DFT results

beta-Si$_{3}$N$_{4}$, mercury on the silicon site, charge -2, atom: Si with 4 N at 1.63 to 1.75 Å, 3.2 Å from the defect | r2SCAN ΔSCF (remark: such values missed their lab check; the frozen core may make Si's shifts 10 to 20% too large) | Si 2p core-level shift relative to the perfect crystal -1.50 eV | initial-state term of ΔE$_{B}$(Si 2p) (defective minus perfect crystal) -1.48 eV | core-hole screening component of the silicon 2p XPS chemical shift vs. the defect-free crystal -0.02 eV
the gas-phase dissociation H2CN → CH2 + N, parent molecule: methaniminyl radical | r2SCAN-D4//ωB97X-D3(BJ) (remark: not checked against measurements) | dissociation energy at 0 K 6.23 eV
hydroxylated α-Al$_{2}$O$_{3}$(0001) surface with 15.3 bridging OH groups per nm², Cl atom (bonded to In; accepting an H bond from O; one of 3 alike) of intact adsorbed InCl3, surface coverage 0.73 nm⁻² | HSE06 ΔSCF on r2SCAN+rVV10 geometries (remark: its lab check passed, but had no case like this) | Cl 2p3/2 binding energy (referenced to the vacuum level of the adsorbate-free surface, calibrated to one measured line) 202.42 eV
aqueous-phase scission of the silicon–nitrogen bond in Si(NH$_{2}$)$_{3}$-NHCH$_{3}$ (a molecular model for SiCN) by the OH⁻ ion, associative pathway, 3 additional explicit waters, etchant concentration 1 mol/L | r2SCAN-D4/SMD//B3LYP-D4 (remark: this method missed its lab check) | complexation free energy at 25 °C (reactant complex minus separated reactants) 18.9 kJ/mol | relative Gibbs energy of TS1 (Si-O formation, 25 °C, separated reactants taken as zero) 70.4 kJ/mol | ΔG(INT1, adduct) at 25 °C relative to separated reactants 36.7 kJ/mol | Gibbs energy ΔG of the 2nd intermediate (addition complex) relative to the infinitely separated reactants at 25 °C 19.6 kJ/mol | Gibbs free energy change from the separated reactants to the product complex at 25 °C -35.5 kJ/mol
clean (0001) facet of Ru, bis(tert-butylimido)bis(dimethylamido)molybdenum adsorbed, cell footprint 1.57 nm² | optB88-vdW//r2SCAN+rVV10 (remark: not checked against measurements) | E$_{ads}$ of the molecule (negative = bound) -3.35 eV
a-HfO$_{2}$ with OH coverage of 6.7 nm⁻², Si atom (in Cl3Si; bonded to 3 Cl, and to O of the surface) of reacted SiCl4 (split into Cl3Si (on O) and Cl (on Hf)), surface coverage 0.84 nm⁻² | PBEsol ΔSCF on r2SCAN+rVV10 geometries (remark: its lab check passed, but had no case like this; one small patch, and a learned potential made the glass; other products may be lower) | Si 2p3/2 binding energy (referenced to the vacuum level of the adsorbate-free surface, calibrated to one measured line) 107.77 eV
clean (110) facet of Mo, MoCl5 adsorbed on a full inhibitor layer of diethyl disulfide (bound by Et2S2 → 2 C2H5S*; 2.6 per nm²), less one molecule per cell,, cell footprint 1.54 nm² | r2SCAN+rVV10 (remark: the inhibitors move aside, over an unknown barrier) | shortest Cl–Mo distance between the molecule and the surface (Cl in the molecule, Mo in the surface) 2.45 Å | d$_{min}$(Mo_mol–Mo_surf) 2.57 Å | height of the precursor Mo atom above the topmost heavy atom of the undisturbed layer -1.7 Å | Q$_{Bader}$(adsorbate) -1.98 e
the reaction Ta(CH3)3Cl2* + AlH(CH3)2* → Ta(CH3)3Cl* + AlH(CH3)2Cl* on Al-terminated Al3Ta(110) | r2SCAN+rVV10//rev-vdW-DF2 (remark: the same calculation in rev-vdW-DF2 missed its lab check; an adsorbed state has a lower form, perhaps behind a barrier; DFT didn't follow the whole path) | activation barrier with respect to the separately adsorbed reactants 0.85 eV